1. Na9TaV2Te12 (space group P3m1): HSE06 (remark: doubtful: the cell and its end members may not have kept one structure) ΔE_mix vs. I-43m Na3VTe4 and I-43m Na3TaTe4 0.752 meV atom⁻¹